Calculated properties

Q: What does r2SCAN meta-GGA give for H in an interstitial position neighboring Mg replacing Hf in HZO (HfZrO4) (Pc, monoclinic) (total spin moment of 1 μB in the +2 charge state and 0 μB in the +1 charge state, with a metastable structure in the +1 charge state) (remark: one charge would lose its carrier to a band)?
A: The mass-weighted displacement ΔQ between the charge states (+2/+1) is 2.72 amu^½ Å and the largest displacement of an atom between the charge states (+2/+1) is 0.19 Å.

Q: What does ωB97M-V//r2SCAN+rVV10 give for the reaction AlCl3(CH3CN)2* + 3 H* (on O) → Al vacancy holding 3 H + AlCl3(CH3CN)2(g) at a top Al atom (originally bonded to 3 O) on bare α-Al2O3(0001) (1.37 nm² cell) (remark: not checked against measurements; a state may be metastable; crowded by its periodic images)?
A: The desorption energy of the etch product is 3.11 eV.

Q: What does r2SCAN meta-GGA give for Mo on In's site next to Si on In's site in bixbyite In2O3 (Ia-3) (charge +2, C1 symmetry, atom: the defect's Si, with 4 O as neighbours)?
A: The on-site force constant (stiffest axis, with all other atoms held) is 35.0 eV/Å², the on-site force constant (middle axis, with all other atoms held) is 32.5 eV/Å² and the on-site force constant (softest axis, with all other atoms held) is 26.6 eV/Å².

Task: estimate the PBEsol (partly with r2SCAN force constants) + T-matrix and Boltzmann transport result for Al on Zn's site in ZnInGaO4 (R3m) (ordered model, charge +1, no free-carrier scattering, 1e20 defects/cm³) (remark: the same calculation in r2SCAN missed its lab check on dopants that give free carriers; the defect's scattering is probably a little low; the real, disordered material conducts heat much less well).
Answer: mean phonon-defect scattering rate (0.5 THz) 0.012 ns⁻¹, mean phonon-defect scattering rate (1 THz) 0.21 ns⁻¹ and mean phonon-defect scattering rate (1.5 THz) 1.5 ns⁻¹

Task: estimate the RPBE result for a Si dangling bond (backed by three C) near the interface of SiO2 on 4H-SiC(1-100) (0.2 Å into the 4H-SiC from interface 1, total charge 0, reaction: Si• + HF → Si-F + H) (remark: one path at one site in one model; the released atom ends up bonded, not free; a higher saddle may be missing; not checked against measurements).
Answer: energy of the transition state relative to the neutral dangling bond alone and HF in the gas 0.80 eV

Task: estimate the DFT (PBEsol) result for the noncentrosymmetric orthorhombic Pca2₁ polymorph of ZrO2 (in-plane lattice fixed to the polar phase's (011) plane at +2% biaxial strain, most stable orientation of this phase) (remark: not checked against measurements).
Answer: energy relative to the polar Pca21 film 0.0 meV per formula unit

Q: What does r2SCAN meta-GGA give for vacancy-mediated Sb diffusion in zirconium carbide (ZrC) (Fm-3m, cubic) (substitutional on the C site, paired with V_C) (remark: not checked against measurements; activation energies built on it missed their lab check)?
A: The migration barrier (in all three dimensions) is 3.49 eV and the top of the highest hop in which the guest moves (above the lowest guest-vacancy pair) is 3.06 eV.

Q: What does HSE06 on r2SCAN geometries give for a Zn atom (bonded to 4 O; 3.56 Å from the defect) at an O vacancy (charge 0; the missing O was bonded to 3 In and 2 Zn; nearest metals Zn at 1.6 Å, In at 1.9 Å, In at 2.4 Å, Zn at 2.4 Å and In at 2.7 Å) in amorphous In-Zn-O with In:Zn = 1:2 (remark: such values missed their lab check; a learned potential made the glass; includes a lasting rearrangement of the glass)?
A: The quadrupole coupling C_Q of ⁶⁷Zn is -9.3 MHz.

Q: What does DD-PBE0 on HSE06 geometries give for Y replacing Hf neighboring In replacing Hf in m-hafnium oxide (charge -1, spin 1/2, about C1 symmetry, nucleus: O with 3 Hf at 2.06 to 2.13 Å, 2.54 Å from the atom with the most spin) (remark: this charge is never the stable one)?
A: The isotropic ¹⁷O hyperfine coupling a is -13.5 MHz, the axial ¹⁷O hyperfine coupling b (A∥ = a + 2b) is -12.5 MHz, the quadrupole coupling eQVzz/h of ¹⁷O is -1.11 MHz and the net spin on the atom (in its Voronoi cell) is 0.072 electrons.

Q: What does rev-vdW-DF2 give for an ordered monolayer of the thiol C11H24S (R-SH → RS* + H*, R = undecyl, H* on a surface anion) on unmodified AlN (10-10) surface (remark: this kind of calculation missed its lab check)?
A: The packing density with the lowest energy per molecule (out of 2.59, 3.24 and 4.32) is 3.24 molecules/nm².

Q: What does HSE06 on r2SCAN geometries give for an O atom (bonded to 2 In and 2 Zn; 3.46 Å from the defect) at an O vacancy holding one H (charge +1; as H on metal; the missing O was bonded to 1 In and 2 Zn; nearest metals Zn at 1.9 Å, Zn at 2.0 Å, In at 2.3 Å, Zn at 2.8 Å and Zn at 3.1 Å) in amorphous multicomponent oxide with In, Ga and Zn cations in a mole ratio of 5:1:6 (remark: such values missed their lab check; a learned potential made the glass; includes a lasting rearrangement of the glass)?
A: The quadrupole coupling C_Q of ¹⁷O is -3.96 MHz.

Task: estimate the transition-state theory with Eckart tunneling on ωB97M-V//ωB97X-D3(BJ) result for the gas-phase reaction TiF4 + CH3SH → Ti(CH3S)F3 + HF (remark: this method missed its lab check on rates).
Answer: log10 of the rate constant in cm³ molecule⁻¹ s⁻¹ (100 °C, high-pressure limit) -24.8, log10 of the rate constant in cm³ molecule⁻¹ s⁻¹ (200 °C, high-pressure limit) -22.5, log10 of the rate constant in cm³ molecule⁻¹ s⁻¹ (300 °C, high-pressure limit) -20.9 and log10 of the rate constant in cm³ molecule⁻¹ s⁻¹ (400 °C, high-pressure limit) -19.8

Task: estimate the PBE0-D3(BJ)//ωB97X-D3(BJ) result for the gas-phase dissociation Ir(iPr-amd)(C2H4) → Ir(C2H4) + iPr-amd (iPr-amd: N,N'-diisopropylacetamidinato) (remark: not checked against measurements).
Answer: bond dissociation energy at 0 K 3.73 eV

Q: What does HSE06 hybrid DFT give for Hg replacing Si in alpha-quartz silica (charge +1, spin 3/2, about C1 symmetry, nucleus: Hg with 2 O at 1.93 to 1.98 Å, part of the defect, 2.49 Å from the atom with the most spin) (remark: a lower, rearranged state exists; the ground state is unsure; the isotropic part lacks core polarization)?
A: The principal ¹⁹⁹Hg hyperfine value (smallest in size) is -238 MHz, the principal ¹⁹⁹Hg hyperfine value (middle in size) is -258 MHz and the principal ¹⁹⁹Hg hyperfine value (largest in size) is -305 MHz.

Task: estimate the HSE06 hybrid DFT result for H in an interstitial position neighboring Mg replacing Ti in antiferrodistortive strontium titanate (charge 0, spin 1/2, about C1 symmetry, nucleus: Sr with 12 O at 2.61 to 2.92 Å, 2.81 Å from the atom with the most spin) (remark: this charge is never the stable one; some of the distortion may be the host's own; the isotropic part lacks core polarization).
Answer: isotropic ⁸⁷Sr hyperfine coupling a 3.32 MHz and axial ⁸⁷Sr hyperfine coupling b (A∥ = a + 2b) -0.27 MHz

Q: What does ωB97M-V with measured sublimation enthalpies and rev-vdW-DF2's formation energy of the solid give for the reaction NiCp(NO)(g) + 5/2 SiH2I2(g) → NiSi(s) + cyclo[CH(SiI3)CHCHCHCH](g) + 1/2 SiI2(g) + 1/2 I2(g) + NH3(g) + H2O(g) (remark: this method missed its lab check)?
A: The reaction enthalpy at 298 K is -4.55 eV.

Q: What does rev-vdW-DF2 give for the reaction Ir(MeCp)(chd)* → Ir(chd)* + (MeCp)* on Ir(211) precovered with 5.5 H per nm² (1.82 nm² cell, chd: 1,3-cyclohexadiene) (remark: this method missed its lab check on clean surfaces' barriers; it binds differently on the clean surface)?
A: The energy of the transition state less that on the clean surface, both relative to the gas is 0.67 eV.

Task: estimate the r2SCAN+rVV10 result for the band of the Si-O stretch of OH bonded to Mo and Si (2 modes per cell) at the reacting site after the step O-H* + MoO2Cl2 → O-MoO2Cl* + HCl on 4H-SiC(0001), with one OH on each top Si atom (1.0 nm² cell) (remark: an idealized termination; the product may have lower forms).
Answer: mean length of the stretching bonds 1.680 Å and Cartesian force constant between the bond's two atoms (along the bond) 19.2 eV/Å²

Q: What does rev-vdW-DF2//r2SCAN+rVV10 give for the etch step (*N)2(*NH)SiH + HF(g) + NH3(g) → (*N)2SiHF···*NH2 + NH3(g) (HF adding across the Si-N back bond (to *NH), with NH3 as the proton's relay) on β-Si3N4(0001) with 6.0 Si-H and 6.0 NH per nm² (simulation box with 1.50 nm² in-plane area) (remark: r2SCAN+rVV10 missed its lab check on barriers)?
A: The activation barrier (from the adsorbed state) is 1.11 eV, the transition-state energy (relative to the separated reactants) is -0.02 eV, the reverse barrier (from the adsorbed products) is 0.13 eV and the overall barrier (largest rise from any state to a later one, desorption included) is 1.16 eV.

Q: What does HSE06 hybrid DFT give for W on Hf's site near the interface of monoclinic HfO2(001) on amorphous SiO2 (distance from interface 2 into m-HfO2: 1.1 Å, site bonded to 7 oxygen atoms) (remark: one site in one model)?
A: The net spin moment (charge state 0) is 2 μB, the length of the W atom's shortest bond, to O (charge state 0) is 1.920 Å, the intrinsic atomic orbital (IAO) charge of the W atom (charge state 0) is 1.63 e and the largest Hirshfeld spin of one atom, on W (charge state 0) is 1.49 μB.

Q: What does HISS + one-dimensional multiphonon theory with HSE06 coupling give for Fe on Ge's site in rutile GeO2 (P42/mnm) (net spin 4 μB at charge 0 and 5 μB at charge -1, in a metastable form at charge 0) (remark: other routes probably dominate; such values missed their lab check badly, and real capture can be far faster)?
A: The direct multiphonon capture cross-section at 300 K (hole capture at charge -1) is 3.6e-21 cm².

Q: What does r2SCAN meta-GGA give for an O atom (bonded to 1 In and 2 Ga; to 1 In and 1 Ga without the defect; 2.52 Å from the defect) at an O vacancy holding one H (charge -1; as H on metal; the missing O was bonded to 4 Ga; nearest metals Ga at 1.4 Å, Ga at 1.8 Å, Ga at 2.3 Å, Ga at 2.5 Å and Ga at 3.3 Å) in amorphous In-Ga-O with In:Ga = 1:5 (remark: such values missed their lab check; a learned potential made the glass; it may ionize in a larger cell; metals trap two of the electrons, and in HSE06 such forms are almost never as stable as charge +1)?
A: The quadrupole coupling C_Q of ¹⁷O is 6.29 MHz and the field-gradient asymmetry η is 0.67.

Task: estimate the r2SCAN+rVV10 result for free-standing single layer of 1T-SnSe2 with one adsorbed indium atom (remark: depends on the cell's size; not checked against measurements).
Answer: formation energy when neutral (from solid In) 0.03 eV

Q: What does harmonic transition-state theory on optB88-vdW//rev-vdW-DF2 give for MoOCl3(ads) → MoOCl2(ads) + Cl(ads) on Mo(110) at a C2H5 precoverage of 3.6 nm⁻² (slab area 1.12 × 10⁻¹⁴ cm² per cell) (remark: the same calculation in rev-vdW-DF2 missed its lab check on clean surfaces' barriers; it may split as it lands; the layer rearranges into a higher form than its reference, and a lower one may exist; may be too fast, as any rise to the separated fragments isn't counted; further bonds break past the saddle)?
A: The log10 of the forward rate constant in s⁻¹ (200 °C) is 10.8, the log10 of the forward rate constant in s⁻¹ (300 °C) is 11.1 and the log10 of the forward rate constant in s⁻¹ (400 °C) is 11.3.